Simulation summary

We ran rev-vdW-DF2 on InAsSe₃ (space group Cmc2₁, #36) and found that its crystal density is 5.69 g/cc and its formation energy ΔEcp relative to the most competing phases is -6 meV atom⁻¹.
We ran r2SCAN on KAuTl4 (space group Pmma) and found that its crystal density is 9.69 g/cc, its formation energy ΔEcp relative to the most competing phases is -2 meV atom⁻¹, its cohesion energy is 2.24 eV atom⁻¹ and its Fermi-level density of states is 0.38 per eV per atom.
We ran r2SCAN on Ga₂Ir₃Ca (space group P6/mmm, #191) and found that its crystal density is 12.16 g/cc, its cohesion energy is 5.41 eV atom⁻¹ and its Fermi-level density of states is 0.597 per eV per atom.
When GeAsSe (space group Pnna, #52) is calculated with r2SCAN+rVV10, the crystal density is 4.88 g/cc, the formation energy ΔEcp relative to the most competing phases is -23 meV atom⁻¹ and the cohesion energy is 3.48 eV atom⁻¹. Experiment gives it a density of 5.03 g/cm³ (X-ray density, X-ray diffraction).
We ran r2SCAN on La2Mn3Cu9As7 (space group P-6) and found that its crystal density is 7.47 g/cc, its formation energy ΔEcp relative to the most competing phases is 24 meV atom⁻¹, its cohesion energy is 3.95 eV atom⁻¹ and its Fermi-level density of states is 0.07 per eV per atom.
We ran r2SCAN on Cu2BeSiTe4 (space group I-42m) and found that its crystal density is 5.58 g/cc, its formation energy ΔEcp relative to the most competing phases is 34 meV atom⁻¹ and its cohesion energy is 3.35 eV atom⁻¹.
When beta-BiCsS₂ is calculated with r2SCAN+rVV10, the crystal density is 5.07 g/cc, the formation energy ΔEcp relative to the most competing phases is 30 meV atom⁻¹ and the cohesion energy is 3.27 eV atom⁻¹.
When Hf₂₀Si₁₂B (space group P2/m, #10) is calculated with r2SCAN, the crystal density is 11.01 g/cc, the formation energy ΔEcp relative to the most competing phases is 41 meV atom⁻¹, the cohesion energy is 6.54 eV atom⁻¹ and the Fermi-level density of states is 0.41 per eV per atom.